First-principles data

compound & space group & theory & result \\
\hline
LiSm2IrO6 & P21/c & r2SCAN & average atomic basin volume of lithium from Bader analysis 2.9 Å3; average atomic basin volume of samarium from Bader analysis 14.7 Å3; average atomic basin volume of iridium from Bader analysis 10.9 Å3; average atomic basin volume of oxygen from Bader analysis 12.4 Å3 \\
TaCrCo & #38 & r2SCAN & average atomic basin volume of tantalum from Bader analysis 14.9 Å3; average atomic basin volume of chromium from Bader analysis 11.8 Å3; average atomic basin volume of cobalt from Bader analysis 12.9 Å3 \\
Mn2RhS4 & P4122 & r2SCAN & average atomic basin volume of manganese from Bader analysis 12.0 Å3; average atomic basin volume of rhodium from Bader analysis 14.0 Å3; average atomic basin volume of sulfur from Bader analysis 22.5 Å3 \\
Sr2AlVO6 & Fm-3m & r2SCAN & average atomic basin volume of strontium from Bader analysis 14.5 Å3; average atomic basin volume of aluminum from Bader analysis 3.2 Å3; average atomic basin volume of vanadium from Bader analysis 6.1 Å3; average atomic basin volume of oxygen from Bader analysis 11.8 Å3 \\